According to LAK, monoclinic Ge2SnSSe2 (space group C2) (ordering with C2 symmetry, 56% of pairs unlike) (remark: doubtful) has a CBM effective mass of 0.17 m0.
According to PBEsol, monoclinic BeCd2Te2Se (space group Cm) has a CBM effective mass of 0.10 m0.